Simulation summary

We ran r²SCAN+D3(BJ) on ordered GaSe0.5S0.5 in No. 160 (+0.5% axial strain in the [1-100] direction) and found that its unit-cell parameter a is 3.681 angstrom, its c-axis lattice parameter is 47.32 angstrom, its density is 4.508 g cm⁻³, its mean NN distance is 2.391 angstrom, its minimum distance from Ga to its nearest neighbors is 2.354 angstrom and its distance from Ga to its farthest first-shell neighbor is 2.438 angstrom. We ran DFT-r2SCAN on Ag2TeS in Cmc21 and found that its E_f is 0.0 eV atom⁻¹. We ran LDA (VWN) on Sn3SeS5 in No. 156 and found that its computed direct band gap is 1.104 eV. When ZnN6 in P21/c (+1.5% uniaxial strain along [010]) is calculated with HSE06+D3(BJ), the computed band gap Eg is 5.0 eV.